Cd<sub>2</sub>HgSe<sub>2</sub>Te (space group Cm), Se-site Cl (next to 2 Cd and 2 Hg), substituted fraction x = 1/12 by vdW-DF2 (remark: doubtful: it includes the strain energy of another functional's geometry) → substitution energy -0.83 eV
TaMoSi<sub>2</sub>C<sub>4</sub> (space group P3m1), Mo-site Ga, substituted fraction x = 1/4 by rev-vdW-DF2 (remark: doubtful: it includes the strain energy of another functional's geometry) → substitution energy 0.60 eV
CaTa4O11 (space group P6322), Hf substituting for Ta (site 2 of 2), 1 in 8 by hybrid DFT (HSE06) (remark: doubtful) → substitution energy 1.31 eV
Al3PAs2 (space group I-4m2), Zn substituting for Al (next to 2 As and 2 P), 1 in 15 by mBEEF → substitution energy 1.86 eV
stannite Cu2CdGeSe4 (space group I-42m), Sb substituting for Se, 1 in 16 by DFT (r2SCAN) → substitution energy 1.43 eV
Rh2PtIn (space group P4/mmm), Zn substituting for In, 1 in 8 by DFT-PBEsol → substitution energy 0.29 eV
Mg<sub>3</sub>Zn<sub>5</sub>S<sub>5</sub>Te<sub>3</sub> (space group P3m1), Zn-site Sb (site 5 of 5), substituted fraction x = 1/15 by hybrid DFT (HSE06) (remark: doubtful: it includes the strain energy of another functional's geometry) → substitution energy 2.95 eV
AgCuSn (space group F-43m), In substituting for Ag, 1 in 8 by PET-OMAD-S (machine-learned potential) → substitution energy -0.43 eV
Ga<sub>2</sub>Al<sub>4</sub>As<sub>5</sub>Sb (space group R3), Ga-site Zn (next to 4 As), substituted fraction x = 1/8 by DFT-PBEsol → substitution energy 0.67 eV
HfSnPtS<sub>6</sub>, Pt-site Al in a sheet, substituted fraction x = 1/4 by DFT (LDA) (remark: doubtful: it includes the strain energy of another functional's geometry) → substitution energy -0.74 eV
Ti<sub>3</sub>Sn (space group Pm-3m), Ti-site Bi, substituted fraction x = 1/24 by hybrid DFT (HSE06) → substitution energy 0.73 eV
KZn4P3 (space group R-3m), substitutional As on the P site (As_P) (6-fold site), 1 out of 12 by MACE-MPA-0 (machine-learned potential) → substitution energy 0.05 eV